Calculated properties

thionyl fluoride (SOF2) (P21, no. 4), element: S, hole: whole by r2SCAN, with a whole hole => first inflection point of the S K-edge with a full core hole 2476.6 eV, S K-edge first-peak energy with a full core hole 2477.1 eV, X-ray absorption cross section at the first maximum of the sulfur K edge in the full-core-hole approximation 0.735 Mb, energy of the strongest S K-edge peak (full core hole) 2477.1 eV
sodium sulfite (Na2SO3) (P-3, no. 147), element: S, hole: whole by r2SCAN, with a whole hole => first inflection point of the S K-edge with a full core hole 2477.2 eV, S K-edge first-peak energy with a full core hole 2477.7 eV, X-ray absorption cross section at the first maximum of the sulfur K edge in the full-core-hole approximation 0.770 Mb, energy of the strongest S K-edge peak (full core hole) 2477.7 eV